{"compound": "α-quartz SiO2(10-10) with 7.6 vicinal silanols per nm², after adsorbing 4.6 HCl per nm²", "system": "removal of one surface atom as H2O(g), 1.31 nm^2 surface supercell", "method": "rev-vdW-DF2//r²SCAN+rVV10", "remark": "not checked against measurements; an upper bound", "removal energy at the easiest site found, with any ligands taken from the surface [eV]": 1.00}
{"compound": "CH3OH* dissociation into CH3* and OH* on the Al/Ru-terminated RuAl(110) surface", "method": "rev-vdW-DF2", "remark": "not checked against measurements", "energy change of the surface reaction, each species adsorbed on its own [eV]": -1.02}
{"compound": "ferroelectric orthorhombic hafnium dioxide", "system": "carbon substitutional on oxygen complexed with a zirconium substitutional on hafnium, charge -2, at a 4-fold site of O, C1 symmetry, local vibrational mode: the only one", "method": "HSE06 at r²SCAN's lattice", "remark": "its lab check passed, but had no case like this", "harmonic vibrational frequency [cm^-1]": 861}
{"compound": "amorphous InGaZnO_x (In/Ga/Zn molar ratio 3/1/1)", "system": "O atom (bonded to 3 In and 1 Zn at 1.96 to 2.18 Å), defect-free quenched configuration #7", "method": "r²SCAN with semicore states", "remark": "such values missed their lab check; a learned potential made the glass", "¹⁷O NMR quadrupolar coupling parameter C_Q [MHz]": 1.44}
{"compound": "wurtzite gallium(III) nitride", "space_group": "P6_3mc, #186", "system": "boron substitutional on gallium, charge +1, C3v symmetry, local vibrational mode: the 5th highest of 6, in a phonon gap", "method": "r²SCAN", "remark": "its lab check passed, but had no case like this", "¹¹B→¹⁰B isotope shift of the harmonic frequency for the defect's B atom [cm^-1]": 5.8}
{"compound": "aqueous Si-F hydrolysis on post-halogen-etch Si (Si(SiH3)3-F cluster) with H3O⁺ as the acid", "system": "1 M etchant, +2 explicit H2O, direct reaction, no adduct formed", "method": "ωB97M-V/C-PCM//B3LYP-D4", "remark": "this method missed its lab check; probably too high, as the hydronium must stay beside the bond", "Gibbs energy change ΔG for forming the prereaction complex from the separated reactants at 25 °C [kJ mol⁻¹]": 38.3, "Gibbs free energy of the transition state (Si–O formation, Si–F cleavage and H transfer) relative to the separated reactants at 25 °C [kJ mol⁻¹]": 82.1, "ΔG of the product complex vs. separated reactants (25 °C) [kJ mol⁻¹]": 79.3}
{"compound": "Mo(110), with half a layer of O in threefold hollows (2×1)", "system": "band of the antisymmetric C-H stretch of CH3 bonded to Si (6 modes per cell) at the reacting site after the step SiMe3(NMe2) → SiMe3* + NMe2*, 1.1 nm² cell", "method": "r²SCAN+rVV10", "remark": "such values missed their lab check in r2SCAN+rVV10; the product may have lower forms", "mean harmonic wavenumber weighted by IR intensity [cm^-1]": 3084, "anharmonic wavenumber estimated from a Morse potential [cm^-1]": 2956, "harmonic wavenumber with deuterium substituted for hydrogen [cm^-1]": 2280}
{"compound": "baddeleyite (zirconium oxide)", "system": "carbon substitutional on oxygen complexed with a silicon substitutional on zirconium, lowest formation energy configuration for each q", "method": "HSE", "remark": "not checked against measurements", "lowest principal value of the elastic dipole tensor for q = -2, E_F = E_VBM (positive = expansive) [eV]": 1.2, "intermediate principal value of the elastic dipole tensor (positive = expansive) for charge state -2, Fermi level at the VBM [eV]": 8.6, "highest elastic dipole principal value for the defect with charge -2, Fermi level at the top of the valence band (expansion positive) [eV]": 14.4}